DFT results

crystal, symmetry, system, theory, remark, result
MnFe2Al, Immm, "Pt substitutional on Fe, +0.75% biaxial strain in the (100) plane (cubic {110}), 1 in 16 substituted", PBE, -, net spin moment of the cell 0.054 μB; largest spin moment on one atom 2.392 μB
LaAl2Ge2, P-3m1, "Si substitutional on Ge, site fraction 1/12", PBE, -, density of states within about 0.4 eV of the Fermi level 0.375 states/eV per atom
VWSi4, Cmmm, -, PBEsol, -, lowest optical phonon at the zone centre (negative if imaginary) 177.3 cm⁻¹
Ga3PAs2, P3m1, "neutral P-on-Ga antisite (site 3 of 6), 36-site supercell", LDA, -, mean outward shift of the defect site's first shell of neighbours 0.062 Å; largest shift of a host atom 0.142 Å
sodium trisulfide, Cmc21, -, PBEsol, -, calculated band gap 1.10 eV
PdNiGe2(100) surface, Pmn21, 7.1 Å thin film, r2SCAN, -, density of states within about 0.2 eV of the Fermi level 0.458 states/eV per atom
Ti2CN, P4/mmm, "neutral Ti vacancy (next to 4 C and 2 N), 32-atom cell, from the pure elements", PW91, doubtful: it includes the strain energy of another functional's geometry, formation energy 6.28 eV
Cs2MnHF5, I4mm, -, PBE, -, net magnetic moment 0.33 μB/atom
Si5C(100) surface, I-4m2, 7.1 Å layer with hydrogen surface passivation, PBEsol, -, electron affinity 4.00 eV
ordered Hf0.25Zr0.25Ti0.5N(100) surface, I4/mmm, 11.0 Å thin film, PBEsol, -, surface energy 1.50 J/m2
ordered In0.25Ga0.5Al0.25P, Cm, -, PBEsol, -, volume 21.4 Å³/atom
ZrOS, P213, -, MACE-MPA-0 (machine-learned potential), -, bulk modulus 140 GPa